{"formula": "K₄HI₃", "sg": "Pm-3m, cubic", "xc": "PET-OMAD-S (machine-learned potential)", "remark": "doubtful: the cell and its end members may not have kept one structure", "energy of mixing from KI and KH in the Fm-3m structure [meV/atom]": 60.74}